Computed values

With PET-OMAD-S (machine-learned potential), we obtain for cubic zinc silicide Zn$_2$Si (Fm$\bar{3}$m) (remark: without LO-TO splitting) a maximum zone-center phonon frequency (no LO-TO splitting) of 233 cm-1. With PET-MAD-S 1.6 (machine-learned potential), we obtain for hexagonal intermetallic Fr$_3$Bi (P6$_3$/mmc) (remark: without LO-TO splitting) a maximum zone-center phonon frequency (no LO-TO splitting) of 58 cm-1. Calculations on Pb2AlTaO6 (Fm-3m) with PBEsol (remark: without LO-TO splitting) yield a maximum zone-center phonon frequency (no LO-TO splitting) of 826 cm-1. With SevenNet-0 (machine-learned potential), we obtain for rhombohedral strontium rhodium chloride SrRhCl$_6$ (R$\bar{3}$m) (remark: without LO-TO splitting) a maximum zone-center phonon frequency (no LO-TO splitting) of 308 cm-1. Calculations on tetragonal zirconium titanium bismuth antimonide Zr$_2$Ti$_2$BiSb (I4mm) with HSE06 (remark: without LO-TO splitting) yield a maximum zone-center phonon frequency (no LO-TO splitting) of 293 cm-1. Calculations on triclinic TiAg$_2$BaTeS$_2$Se (P1) with SevenNet-l3i5 (machine-learned potential) (remark: without LO-TO splitting) yield a maximum zone-center phonon frequency (no LO-TO splitting) of 399 cm-1. With EAM (force field), we obtain for tetragonal intermetallic AlTi$_4$W$_5$ (P4/mmm) (remark: doubtful: it relaxed to a cell whose proportions differ from the given one's by over 8%; without LO-TO splitting) a maximum zone-center phonon frequency (no LO-TO splitting) of 275 cm-1. Calculations on orthorhombic lanthanum niobium oxide La$_3$NbO$_7$ (Cmcm) with PBEsol (remark: without LO-TO splitting) yield a maximum zone-center phonon frequency (no LO-TO splitting) of 807 cm-1. With r2SCAN, we obtain for orthorhombic intermetallic Y$_3$Ni$_3$Sn (Cmcm) (remark: without LO-TO splitting) a maximum zone-center phonon frequency (no LO-TO splitting) of 221 cm-1. Calculations on tetragonal C$_6$H$_8$FNS$_2$ (P4$_1$) with rVV10 (remark: without LO-TO splitting) yield a maximum zone-center phonon frequency (no LO-TO splitting) of 3298 cm-1. Calculations on AuPd2CoSn2 (P3m1) with PBEsol (remark: without LO-TO splitting) yield a maximum zone-center phonon frequency (no LO-TO splitting) of 207 cm-1. Calculations on Ca3PtCu (P21/m) with PET-OMAD-S (machine-learned potential) (remark: without LO-TO splitting) yield a maximum zone-center phonon frequency (no LO-TO splitting) of 234 cm-1. Calculations on UCo4Sn (F-43m) with PBEsol (remark: without LO-TO splitting) yield a maximum zone-center phonon frequency (no LO-TO splitting) of 349 cm-1. Calculations on tetragonal PtYPO (P4/nmm) with SevenNet-0 (machine-learned potential) (remark: doubtful: it relaxed to a cell whose proportions differ from the given one's by over 8%; without LO-TO splitting) yield a maximum zone-center phonon frequency (no LO-TO splitting) of 430 cm-1. With EAM (force field), we obtain for TaMo4Ni (P3m1) (remark: without LO-TO splitting) a maximum zone-center phonon frequency (no LO-TO splitting) of 214 cm-1. With r2SCAN+D4, we obtain for orthorhombic C$_8$O$_4$Te$_2$ (Pnnm) (remark: without LO-TO splitting) a maximum zone-center phonon frequency (no LO-TO splitting) of 1832 cm-1. Calculations on 1T-platinum diselenide (P$\bar{3}$m1) with r2SCAN+D3(BJ) (remark: without LO-TO splitting) yield a maximum zone-center phonon frequency (no LO-TO splitting) of 228 cm-1. Calculations on hexagonal intermetallic Nb$_2$Mn$_3$Pt (P6$_3$/mmc) with PBEsol (remark: without LO-TO splitting) yield a maximum zone-center phonon frequency (no LO-TO splitting) of 314 cm-1. Calculations on NaUS4 (R-3m) with PBEsol (remark: without LO-TO splitting) yield a maximum zone-center phonon frequency (no LO-TO splitting) of 356 cm-1. Calculations on monoclinic chromium tantalum niobium carbide Cr$_2$TaNbC$_4$ (P2/m) with MACE-MPA-0 (machine-learned potential) (remark: without LO-TO splitting) yield a maximum zone-center phonon frequency (no LO-TO splitting) of 603 cm-1. With MACE-MPA-0 (machine-learned potential), we obtain for LaY2RhPd2In3 (Amm2) (remark: without LO-TO splitting) a maximum zone-center phonon frequency (no LO-TO splitting) of 168 cm-1. With PET-OMat-S (machine-learned potential), we obtain for orthorhombic cadmium beryllium sulfide Cd$_3$Be$_2$S$_5$ (Imm2) (remark: without LO-TO splitting) a maximum zone-center phonon frequency (no LO-TO splitting) of 537 cm-1. Calculations on C15 Mo$_2$Zr with PBEsol (remark: without LO-TO splitting) yield a maximum zone-center phonon frequency (no LO-TO splitting) of 335 cm-1. Calculations on W4Cr9 (R-3m) with MACE-MPA-0 (machine-learned potential) (remark: without LO-TO splitting) yield a maximum zone-center phonon frequency (no LO-TO splitting) of 231 cm-1.